Simulation summary

Crystal & Symmetry & Case & Theory & Remark & Result \\
\hline
diamond cubic Si & Fd3̄m & tungsten at an interstitial site (Wᵢ), total magnetic moment 1 μB for q = +1 and 0 μB for q = 0 & HISS & such values missed their lab check & relaxation energy (charge +1, from the geometry of charge 0) 0.10 eV; Huang Rhys factor (charge +1, from the geometry of charge 0) 4.1; effective phonon energy (charge +1, along the +1/0 configuration coordinate) 25 meV; relaxation energy (charge 0, from the geometry of charge +1) 0.10 eV; Huang Rhys factor (charge 0, from the geometry of charge +1) 3.7; effective phonon energy (charge 0, along the +1/0 configuration coordinate) 27 meV \\
gallium- and phosphorus-doped TiO₂ anatase (1 Ga and 1 P in place of titanium in 16 formula units) & - & space group P1, fully optimized lattice, most stable atomic arrangement found & r2SCAN+rVV10 & not checked against measurements & share of O in the valence band edge 0.96; share of Ti in the conduction band edge 0.97 \\
MoCl₅ adsorbed on TiN(111) terminated by a complete O layer on the sites of the next N layer & - & intact molecule, surface coverage 1.08 nm^-2 & rev-vdW-DF2 & an idealized termination; a bond of the surface opens & shortest bond from adsorbate Cl to surface Ti 2.37 Å \\
clean Pt(111) surface & - & one impact of a neutral 6.8 eV Xe atom, polar angle of incidence 45°, impact parameters of 1.34 Å and 1.03 Å with respect to two first-layer Pt atoms, surface temperature 0 K, evaluated when the force on the projectile peaks & RPBE on r2SCAN geometries & not checked against measurements; one trajectory, not a mean & potential energy (relative to the slab at rest and the projectile far away) 3.81 eV \\
La4Al5Br2 & Cmmm & r2SCAN structure, axes c < a < b & LAK & - & ballistic conductance per area (across the (111) plane) 0.176 ×10¹⁵ S/m² \\
Al1 Pt3 & Pm3̄m & r2SCAN-relaxed structure & HSE06 + Boltzmann transport with a constant mean free path & the same calculation in r2SCAN missed its lab check; the lattice has imaginary phonons at 295 K in one or more functionals & apparent carrier density from the size of the mean Hall coefficient at 295 K 3.19 ×10²² cm⁻³; Hall mobility at 295 K per nm of mean free path 1.91 cm²/(V s) \\
gaseous W(tBu)F5⁻ & - & doublet, anion of: (tert-butyl)pentafluorotungsten & ωB97X-D3(BJ) & - & zero-point energy 3.587 eV \\
β-Si3N4 & P63/m & In on Si's site, charge -3, In relaxed off the site, like an interstitial beside a vacancy & PBEsol & its small supercell probably lowers the symmetry & on-site force constant of In (softest direction) 6.4 eV/Å²; on-site force constant of In (intermediate direction) 8.2 eV/Å²; on-site force constant of In (stiffest direction) 17.1 eV/Å² \\
Ir & Fm3̄m & free-standing 1.09 nm thick (110) film, 8 layers of atoms, upper face decorated with ordered hydrogen adatoms at an areal density of 9.5 nm⁻² & PBEsol on rescaled r2SCAN geometries & not checked against measurements & adsorption energy per H atom (against ½ H2, negative if bound, without zero-point energy) -0.80 eV \\
3-atom platinum cluster on the (100) surface of copper & - & unreacted on the surface & r2SCAN+rVV10 & this method missed its lab check & energy of the heaped or upright form less the flat-lying form 2.27 eV \\
fluorite-type CoSi₂ & Fm3̄m & beryllium-for-cobalt substitution (Be_Co) & PBEsol & not checked against measurements & change in formation energy at a hydrostatic volume change of -1.5% -10 meV; change in formation energy at a hydrostatic volume change of +1.5% 5 meV; change in formation energy at -2% biaxial strain in the (001) plane 14 meV; change in formation energy at +2% biaxial strain in the (001) plane 17 meV; change in formation energy at -1% strain under uniaxial stress along [100] 0 meV; change in formation energy at +1% strain under uniaxial stress along [100] 3 meV \\
amorphous In-Zn oxide (In:Zn = 1:1) & - & O atom (bonded to 3 In and 1 Zn; 2.37 Å from the defect) at an O vacancy holding one H (charge -1; as H on metal; the missing O was bonded to 3 In and 1 Zn; nearest metals In at 1.7 Å, In at 2.3 Å, In at 2.5 Å, In at 2.5 Å and Zn at 3.5 Å) & r2SCAN & such values missed their lab check; a learned potential made the glass; it may ionize in a larger cell; metals trap two of the electrons, and in HSE06 such forms are almost never as stable as charge +1 & quadrupole coupling C_Q of ¹⁷O -2.63 MHz; field-gradient asymmetry η 0.75 \\
InGaZnO₄ in the amorphous phase & - & 24 In atoms, defect-free, melt-quenched sample 6 & r2SCAN & not checked against measurements; a learned potential made the glass & mean initial-state In 1s binding-energy shift (of the 7 bonded to 5 O, relative to the mean of all) 0.22 eV; mean initial-state In 1s binding-energy shift (of the 16 bonded to 6 O, relative to the mean of all) -0.13 eV \\
substrate-free ZrO₂ film 4 cation layers thick, cut parallel to the (101) plane of the tetragonal P42/nmc crystal & - & Miller indices referred to a 3.6 × 3.6 × 5.2 Å cell, clean surface & r2SCAN+rVV10 & not checked against measurements; the k-mesh can miss a band edge & electron affinity (from the bulk band edge, mean of both faces) 3.01 eV \\
diamond (C) & - & beryllium-hydrogen pair (Be_C–Hᵢ), q = -1, point group Cs & PBEsol at r2SCAN's lattice & - & bond length H-C (at the defect) 1.208 Å; bond length Be-H (at the defect) 1.221 Å \\
H-transfer step from adsorbed CHCCH to the Mo(321) surface, CHCCH* → CHCC* + H* & - & - & harmonic transition-state theory on r2SCAN+rVV10//rev-vdW-DF2 & the same calculation in rev-vdW-DF2 missed its lab check on barriers & log10 of the forward rate constant in s⁻¹ (200 °C) 7.1; log10 of the forward rate constant in s⁻¹ (300 °C) 8.3; log10 of the forward rate constant in s⁻¹ (400 °C) 9.1; log10 of the backward rate constant in s⁻¹ (300 °C, per site at unit coverages) 2.3 \\
gas-phase protolysis Al(CH3CH(CH3)O)(CH3)2 + HCl → Al(CH3)2Cl + CH3CH(CH3)OH & - & - & r2SCAN-D4//ωB97X-D3(BJ) & - & reaction enthalpy at 298 K -27.9 kJ/mol \\
non-crystalline In–Ga–Zn oxide with [In]:[Ga]:[Zn] = 10:1:1 & - & O atom (bonded to 3 In and 1 Zn; 3.52 Å from the defect) at an O vacancy (charge +2; the missing O was bonded to 4 In; nearest metals In at 2.3 Å, In at 2.4 Å, In at 2.4 Å, In at 2.8 Å and In at 3.4 Å) & r2SCAN & not checked against measurements; a learned potential made the glass; without the cell's charged background, about 0.2 eV higher per unit of positive charge; with the core hole its sign may differ & initial-state O 1s binding-energy shift (relative to its element's mean in the defect-free film) 0.20 eV; initial-state O 1s binding-energy shift (relative to the same atom without the defect) 0.10 eV \\
cubic Y₂O₃ & Ia3̄ & oxygen self-interstitial (Oᵢ), charge 0, atom: O with 1 O at 1.48 Å and 3 Y at 2.21 to 2.43 Å, part of the defect & PBEsol ΔSCF on r2SCAN geometries & such values missed their lab check & core-level O 1s binding-energy shift (relative to the perfect crystal) 2.60 eV \\
lone scandium adatom on suspended monolayer 1H-MoSe₂ with a molybdenum monovacancy & - & at its final position after adsorption & r2SCAN+rVV10 & this method missed its lab check & distance from the sheet's mid-plane 0.00 Å \\
Ru_5 supported on α-cristobalite SiO₂(101) at a surface NH₂ coverage of 4.9 nm⁻² & - & minimum-energy configuration found, non-reacted with the surface & r2SCAN+rVV10 & this method missed its lab check; may include a change of the surface itself; rests on an intact structure that is metastable against reacting with the surface; the surface is metastable, as it has a lower form & energy to split into adsorbed clusters of 3 and 2 atoms 3.65 eV \\
β-Ga2O3 & C2/m & Si on Ga's site, charge +1, at a 4-fold site of Ga, Cs symmetry, local vibrational mode: the 4th highest of 4, mostly of atoms other than the defect's Si & r2SCAN & its lab check passed, but had no case like this; may lie within the host's longitudinal optical band & harmonic wavenumber 824 cm-1; harmonic wavenumber (³⁰Si in place of ²⁸Si at the defect's Si) 823 cm-1 \\
monoclinic (P21/c) Hf0.5Zr0.5O2 with Si on 6.25% of the cation sites & - & clamped to the polar phase's (001) plane at 0% biaxial strain, in its own lowest orientation, one quasi-random Hf15Zr15Si2O64 cell & r2SCAN+rVV10 & the monoclinic phase is strongly distorted & volume per cation site 33.91 Å³; mean in-plane stress (positive if tensile) -5.2 GPa \\
reaction Al(CH₃)ClI(a) → Al(CH₃)Cl(a) + I(a) on Al-terminated γ-TiAl(110) & - & - & optB88-vdW//rev-vdW-DF2 & the same calculation in rev-vdW-DF2 missed its lab check; the top lies below the separated reactants or products & activation barrier from the adsorbed reactant 0.03 eV; energy of the transition state relative to the gas-phase reactant -1.79 eV \\